Calculated properties

Zr2Ti2Fe2As3 (Ima2) | r²SCAN+rVV10 | density of states N(E) averaged over approximately EF ± 0.4 eV 0.597 states/eV per atom
Au3V (Pm-3m, no. 221), spins up-up-down-down | DFT-HSE06 | density of states N(E) averaged over approximately EF ± 0.4 eV 0.380 states/eV per atom | largest single-site spin moment (m_max) 2.603 μB | relative energy (FM start = 0) 74.83 meV per V atom
OPtTe (P4/mmm, no. 123) | DFT-r2SCAN | density of states N(E) averaged over approximately EF ± 0.4 eV 0.479 states/eV per atom | Hill shear modulus 46.07 GPa | Hill-averaged Young's modulus 124.6 GPa | Hill-averaged Poisson ratio 0.352 | polycrystalline longitudinal sound velocity 4.327 km/s | polycrystalline transverse sound velocity 2.066 km/s
Co7Ni5 (Pmm2, no. 25) | DFT-r2SCAN | density of states N(E) averaged over approximately EF ± 0.4 eV 0.960 states/eV per atom | spin polarisation of the electronic states near the Fermi level -73.71 % | largest single-site spin moment (m_max) 1.901 μB
CaPdSn4 (Cmcm) | DFT-PBEsol | density of states N(E) averaged over approximately EF ± 0.4 eV 0.452 states/eV per atom
Al4Rh5Ti3 (Pmm2, no. 25) | DFT-PBEsol | density of states N(E) averaged over approximately EF ± 0.4 eV 0.593 states/eV per atom
C3Ge7Si4 (R3m, no. 160), +0.8% biaxial strain in the (0001) plane | DFT-r2SCAN | density of states N(E) averaged over approximately EF ± 0.4 eV 0.069 states/eV per atom | elastic strain energy 1.438 meV atom⁻¹ | ⟨σ∥⟩ (tension positive) 1.757 GPa
Hf3Zr2VN6 (P3m1), +2% biaxial strain in the (0001) plane | AM05 | density of states N(E) averaged over approximately EF ± 0.4 eV 0.451 states/eV per atom
Fe2Rh5Si (Pbam, no. 55) | BEEF-vdW | density of states N(E) averaged over approximately EF ± 0.4 eV 0.836 states/eV per atom | spin polarisation of the electronic states near the Fermi level -4.57 % | largest single-site spin moment (m_max) 3.177 μB
ScZr5Co6 (Immm), spins ferromagnetic | DFT-r2SCAN | density of states N(E) averaged over approximately EF ± 0.4 eV 0.502 states/eV per atom | spin polarisation of the electronic states near the Fermi level 56.43 % | largest single-site spin moment (m_max) 1.349 μB
AlGaIn2Zr4 (Cmmm, no. 65), +2% biaxial strain in the (001) plane | DFT (LDA) | density of states N(E) averaged over approximately EF ± 0.4 eV 0.718 states/eV per atom
Hf2Ni4Si4Zr (Immm, no. 71), +2% uniaxial strain along [001] | DFT-PBEsol | density of states N(E) averaged over approximately EF ± 0.4 eV 0.394 states/eV per atom | elastic strain energy 5.510 meV atom⁻¹ | uniaxial stress (+ tensile, − compressive) 6.062 GPa
GaIn9Pb2 (P4/mmm, no. 123), +1.5% biaxial strain in the (010) plane | DFT (LDA) | density of states N(E) averaged over approximately EF ± 0.4 eV 0.475 states/eV per atom
Ni3Pt4 (R3, no. 146), no spin | TM | density of states N(E) averaged over approximately EF ± 0.4 eV 1.859 states/eV per atom
NbGe2 (Pnma) | DFT (LDA) | density of states N(E) averaged over approximately EF ± 0.4 eV 0.569 states/eV per atom
Cu5Ni4Sn3 (P3m1, no. 156), +1% biaxial strain in the (11-20) plane | r²SCAN+rVV10 | density of states N(E) averaged over approximately EF ± 0.4 eV 0.450 states/eV per atom | elastic strain energy 1.916 meV atom⁻¹ | ⟨σ∥⟩ (tension positive) 2.358 GPa
Ir2RhSe8 (P-1) | DFT-r2SCAN | density of states N(E) averaged over approximately EF ± 0.4 eV 0.354 states/eV per atom
AsLa2Sb (R-3m, no. 166) | DFT-PBEsol | density of states N(E) averaged over approximately EF ± 0.4 eV 0.233 states/eV per atom
O7Y5 (C2/m, no. 12) | MS-PBEl | density of states N(E) averaged over approximately EF ± 0.4 eV 0.120 states/eV per atom
HfTiTe4 (P2/c) | rVV10 | density of states N(E) averaged over approximately EF ± 0.4 eV 0.498 states/eV per atom | total energy with respect to the P2/m-ordered phase -0.314 meV atom⁻¹
MnFe2PtNi2 (P4mm), +2% biaxial strain in the (001) plane | SCAN+rVV10 (remark: doubtful) | density of states N(E) averaged over approximately EF ± 0.4 eV 0.658 states/eV per atom | largest single-site spin moment (m_max) 3.755 μB
CsErCdTe3 (Cmcm), +1.5% uniaxial strain along [001] | DFT-PBEsol | density of states N(E) averaged over approximately EF ± 0.4 eV 0.866 states/eV per atom | spin polarisation of the electronic states near the Fermi level -73.66 % | largest single-site spin moment (m_max) 2.619 μB | elastic strain energy 1.196 meV atom⁻¹ | uniaxial stress (+ tensile, − compressive) 0.677 GPa
dhcp Co, no spin | DFT (LDA) | density of states N(E) averaged over approximately EF ± 0.4 eV 2.275 states/eV per atom
Y2Zn17 (R-3m, no. 166) | DFT-r2SCAN | density of states N(E) averaged over approximately EF ± 0.4 eV 0.222 states/eV per atom
B4Mo3V (Cmc21, no. 36), Cmc21 order with 40% unlike pairs | r²SCAN+SOC | density of states N(E) averaged over approximately EF ± 0.4 eV 0.488 states/eV per atom
Ni2In-type Mn2Sn (P63/mmc, no. 194), no spin | r²SCAN-L | density of states N(E) averaged over approximately EF ± 0.4 eV 2.229 states/eV per atom
Co2HfSc2Zr2 (P1, no. 1), -1% uniaxial strain along [100] | DFT-r2SCAN | density of states N(E) averaged over approximately EF ± 0.4 eV 1.071 states/eV per atom | elastic strain energy 0.520 meV atom⁻¹ | uniaxial stress (+ tensile, − compressive) -0.980 GPa
Ni3Ti (P21/m, no. 11) | OFR2 | density of states N(E) averaged over approximately EF ± 0.4 eV 0.903 states/eV per atom
FeO4Rh (I41md, no. 109) | DFT-r2SCAN | density of states N(E) averaged over approximately EF ± 0.4 eV 0.375 states/eV per atom | spin polarisation of the electronic states near the Fermi level -6.79 % | largest single-site spin moment (m_max) 1.608 μB
Au3Cu3In5Pd (P3m1, no. 156) | DFT-PBEsol | density of states N(E) averaged over approximately EF ± 0.4 eV 0.358 states/eV per atom
GeIr4Si3Zr4 (Pm, no. 6), -1.5% uniaxial strain along [100] | DFT-r2SCAN | density of states N(E) averaged over approximately EF ± 0.4 eV 0.512 states/eV per atom | elastic strain energy 3.128 meV atom⁻¹ | uniaxial stress (+ tensile, − compressive) -4.022 GPa
La8SSb2SeTe4 (C2/m, no. 12) | DFT-r2SCAN | density of states N(E) averaged over approximately EF ± 0.4 eV 0.529 states/eV per atom | Hill shear modulus 31.56 GPa | Hill-averaged Young's modulus 80.62 GPa | Hill-averaged Poisson ratio 0.277 | polycrystalline longitudinal sound velocity 4.042 km/s | polycrystalline transverse sound velocity 2.244 km/s